Formula, Symmetry, Case, Functional, Remark, Result
MgZr₂C, No. 160, lattice parameters set to MgTi₂C values, HSE06, -, density of states within about 0.2 eV of the Fermi level 0.573 states/eV per atom; mean Fermi velocity 3.264 10⁵ m/s
Ta₂VCN₂, No. 8, lattice parameters set to Ta₂NbCN₂ values, LDA, -, computed band gap 0.0 eV
AuInSn, No. 216, -, PBEsol, without LO-TO splitting, highest zone-center phonon frequency 115 cm⁻¹
Li₂CuAs, No. 216, -, PBEsol, -, lowest optical phonon at the zone centre (negative if imaginary) 143.4 cm⁻¹